First-principles data

compound & space group & system & method & remark & result \\
\hline
clean Si-Co-Si trilayer-terminated CoSi₂(111) & - & Ti atom (bonded to 4 F, and to Co of the surface) of intact adsorbed TiF4, adsorption density 0.91 nm⁻² & PBEsol ΔSCF on r2SCAN+rVV10 geometries & its lab check passed, but had no case like this; its calibration, in a metal, may not carry over; less sure for a transition metal in a compound & E_B(Ti 2p3/2) (E_F = 0, calibrated to one experimental line) 455.83 eV \\
monoclinic HfO₂ & - & defect pair of a missing O atom and a Mg-on-Hf substitution, charge -2, on the O site with 4 Hf at 2.14 to 2.25 Å, atom: Hf with 6 O at 2.07 to 2.22 Å, 2.1 Å from the defect & PBEsol ΔSCF on r2SCAN geometries & such values missed their lab check, which had only other elements; the frozen core may make Hf's shifts 10 to 20% too large & Hf 4f core-level binding energy shift from the defect-free crystal -1.06 eV \\
Pt single atom + 21.8° 5/7 tilt GB (B-B bonds) in free-standing h-BN monolayer & - & - & r2SCAN+rVV10 & this method missed its lab check & E_ads at the most favorable site, referenced to the isolated atom, positive for binding 3.73 eV; energy of the transition state for crossing the sheet, with the free atom as zero -0.47 eV; E_f at the lowest-energy site (μ_Pt = bulk Pt) 2.38 eV; energy change on moving one Pt atom from the bulk to the transition state for crossing the sheet 5.64 eV; most favorable site energy, adatom on the perfect sheet as reference -2.02 eV; energy at the top of the pass-through path measured from the adatom state on the pristine monolayer 1.24 eV \\
amorphous In-Ga-Zn oxide (In:Ga:Zn = 3:2:1) & - & Ga atom (bonded to 4 O; 3.86 Å from the defect) at an O vacancy (charge +2; the missing O was bonded to 2 In and 1 Ga; nearest metals In at 2.0 Å, In at 2.4 Å, Ga at 2.6 Å, Ga at 3.0 Å and Ga at 3.4 Å) & r2SCAN & such values missed their lab check; a learned potential made the glass; the sign means little, as η is near 1 & C_Q (e²qQ/h) of ⁷¹Ga -28.9 MHz; EFG tensor asymmetry 0.96 \\
pristine Si(001)(2×1) & - & band of the Ge-H stretch of GeH bonded to three Si (one mode per cell) at the reacting site after the step PH3(g) → PH2* + H* (at the two atoms of one dimer (bare Si and bare Ge)), 2.4 nm² supercell & r2SCAN+rVV10 & not checked against measurements; this method's intensities are noisy on Si and Ge, and weak ones by twofold or more; the product may have lower forms & IR intensity per cell with the field normal to the surface 19 km/mol \\
reaction Ti(N(CH3)2)2Cp(NH)* → Ti(HN(CH3)2)(N(CH3)2)CpN* on N/Ti-terminated TiN(100) & - & - & rev-vdW-DF2 & a much lower path may exist & nitrogen-hydrogen distance in the activated complex (bond being broken) 1.29 angstrom; d(N–H) at the transition state for the incipient bond 1.41 angstrom; abs(ν_imag) at the TS, rigid slab 1321 cm⁻¹; Bader charge on the adsorbate in the transition state (net) -0.59 e; ΔE_ZPE‡ for the forward reaction -0.10 eV \\
the Σ43 (761)[-111] symmetric tilt grain boundary in bcc Nb & - & - & r2SCAN & not checked against measurements & work of separation 3.92 J m-2 \\
bare Ru(0001) versus methylated amorphous SiO2 (a model of SiOCH), with 2.8 Si-CH3 and 1.4 OH per nm² & - & initial uptake of tricarbonyl(trimethylenemethane)ruthenium after the inhibitor 1,3-dimethylimidazol-2-ylidene (100 Pa; a layer with a one-molecule gap in each cell wherever it stays), precursor at 10 Pa & transition-state theory on r2SCAN+rVV10 (no better than guessing on published processes) & this method missed its lab check on sticking probabilities; first steps on ideal surfaces, not a film's selectivity; one patch of a glass that a learned potential made; the limits are for a further step that takes 1 s or no time; the slab may have a lower form; this approach missed its lab check on selectivity; uptake on Ru(0001) is rough; uptake on SiOCH may be too low & lower bound on log10 of the ratio of uptake rates, Ru(0001) to SiOCH, at 250 °C 4.8; lower bound on log10 of the ratio of uptake rates, Ru(0001) to SiOCH, at 350 °C 3.9; upper bound of log_10(r_Ru(0001)/r_SiOCH), r = uptake rate, at 250 °C 6.2; upper bound of log_10(r_Ru(0001)/r_SiOCH), r = uptake rate, at 350 °C 7.3 \\
(CH₃)₃CNH₂ ligand loss from Ta((CH₃)₃CNH₂)(NH₂)* to give Ta(NH₂)* and (CH₃)₃CNH₂* on the N-terminated ε-TaN(101̄1) surface & - & - & r2SCAN+rVV10//rev-vdW-DF2 & the same calculation in rev-vdW-DF2 missed its lab check & E_a from the adsorbed reactant 1.23 eV \\
ZrO₂:(Y,Nb) in the polar Pca2₁ phase, on 3.12% and 3.12% of cation sites respectively & - & unstressed, disorder represented by a single Zr₃₀YNbO₆₄ quasirandom cell & PBEsol & not checked against measurements & VRH bulk modulus 203 GPa; Hill-averaged shear modulus 102 GPa \\
α-quartz SiO₂(0001) with a geminal silanol density of 9.7 nm⁻² & - & Al atom (bonded to 3 Cl, and to O of the surface) of intact adsorbed AlCl3, adsorption density 0.70 nm⁻² & HSE06 ΔSCF on r2SCAN+rVV10 geometries & not checked against measurements & Al 2p3/2 binding energy shift relative to Al bonded to 3 Cl in gas-phase AlCl₃ -1.83 eV \\
wurtzite GaN & - & Ga-on-N antisite, charge state 0, S = 1, approximately C_3v symmetry & r2SCAN on HSE06 geometries & - & total net spin on gallium atoms 1.30 electrons; total net spin on nitrogen atoms 0.70 electrons \\
Mo & Im3̄m & Sn on a lattice site & r2SCAN + defect scattering theory & - & dρ_0/dc (c → 0) 6.71 μΩ cm per at.% \\
the aqueous half-reaction [Fe(NH3)4(H2O)2]³⁺ + e⁻ ⇌ [Fe(NH3)4(H2O)2]²⁺ & - & - & r2SCAN-D4/SMD//B3LYP-D4 with 12 explicit outer waters & the method's mean absolute error on like measurements is 0.30 V; a species may have a lower form & E° vs SHE 0.45 V \\
CH₃CN* + O* → CH₂CN* + OH* step on the (111) surface of Cu & - & - & RPBE//rev-vdW-DF2 & a lower minimum lies just before the saddle & barrier height from the separately adsorbed reactants 0.40 eV \\
rutile polymorph of TiO₂ & - & P42/mnm phase in a (111) film, misfit strain u_m = 0%, referred to ideal rutile axes a ≤ b & r2SCAN+rVV10 & not checked against measurements & length of lattice vector a 4.584 angstrom; length of lattice vector b 4.584 angstrom; c-axis length 2.951 angstrom; volume per formula unit 31.00 Å^3 \\
HCl adsorbed on the Si-precovered (16.2 nm⁻²), Co/Si-terminated (100) surface of CoSi & - & 1.17 nm² surface supercell & rev-vdW-DF2 & the surface itself rearranges; the layer rearranges into a lower form than its reference; the layer is metastable & net charge of the adsorbed species by Bader analysis -0.11 e; change in work function due to adsorption 0.50 eV; largest harmonic frequency of the adsorbed species 2237 cm⁻¹ \\
amorphous Al2O3 on monolayer WSe2 & - & O atom (bonded to 4 Al at 1.83 to 2.06 Å; 3.1 Å into the amorphous Al2O3 from the interface) in a stack & HSE06 ΔSCF on HSE06+D3(BJ) geometries & atoms' shifts narrowly missed their lab check; one small model of the interface & O 1s core-level shift with respect to the mean binding energy in the a-Al₂O₃ interior 0.22 eV \\
bare W(110) & - & octylphosphonic acid adsorbed, 1.48 nm² cell & r2SCAN+rVV10 & crowded by its periodic images & μ_cell(after adsorption) − μ_cell(before adsorption), positive for the positive end outward 0.84 e Å; adsorbate-induced work function shift -1.02 eV; zero-point energy correction to the adsorption energy -0.05 eV; harmonic adsorption entropy at 250 °C and 1 bar -248 J/(mol K) \\
ceria (CeO₂) & - & Sc-on-Ce substitution & r2SCAN & - & nearest-neighbour distance d_NN of Sc (neighbour: O), charge +2 2.08 angstrom; Sc displacement from the ideal lattice site, charge state +2 0.40 angstrom; nearest-neighbour distance d_NN of Sc (neighbour: O), charge +1 2.09 angstrom; Sc displacement from the ideal lattice site, charge state +1 0.38 angstrom \\
Si₀.₅Ge₀.₅(100)-(2×1) surface, each dimer atom capped by one Cl & - & etch step (*Si)2(*SiCl)GeCl + Cl2(g) → (*Si)2GeCl2 + *SiCl2 (Cl2 breaking the Ge-Si dimer bond), site with one Ge atom initially bonded to one Cl (2.16 Å) and three Si (2.40, 2.41, 2.46 Å), 1.22 nm² surface cell & HSE06-D3(BJ)//r2SCAN+rVV10 with a ωB97M-V cluster correction & r2SCAN+rVV10 missed its lab check on barriers; a lower path may exist; one random arrangement of the alloy & intrinsic activation energy (relative to the adsorbed reactant) 1.92 eV; ΔE_TS (relative to the separated reactants) 1.74 eV; reverse activation barrier, E_a,rev 3.44 eV; highest overall barrier between any state and a later state on the energy profile 1.92 eV \\
gas-phase dissociative electron attachment e⁻ + MgEtCl → MgEt + Cl⁻ & - & - & B2GP-PLYP-D3(BJ)//ωB97X-D3(BJ) & not checked against measurements & thermodynamic threshold (T = 0 K) 1.30 eV \\
wurtzite ZnO with Cd on 33.3% of the cation sites & - & stress-free, one quasi-random Zn32Cd16O48 cell & r2SCAN+rVV10 & not checked against measurements & static dielectric constant perpendicular to c at fixed strain 10.07; ε_33^S (static) 10.90 \\
the gas-phase dissociation SiF3Cl → SiF2Cl + F & - & - & PBE0-D3(BJ)//ωB97X-D3(BJ) & not checked against measurements & bond cleavage energy at 0 K 6.62 eV \\